{"formula": "sodium neodymium selenide (NaNdSe₂)", "sg": "R-3m", "xc": "r2SCAN+rVV10", "electrons per atom (filled shells, Nd 5d)": 1.8, "electrons per atom (filled shells, Se 4p)": 4.9, "band centre from the valence band top (filled shells, Se 4p) [eV]": -1.45}